Simulation summary

Crystal	System	Method	Remark	ΔE_seg (bulk Ru substitutional reference, negative = exothermic segregation) [eV]
Ti at the symmetric [11̄00] tilt grain boundary with (112̄1) boundary plane in hcp Ru	substituting for Ru on the boundary plane, one solute atom per 0.84 nm²	r²SCAN	this method missed its lab check	-0.33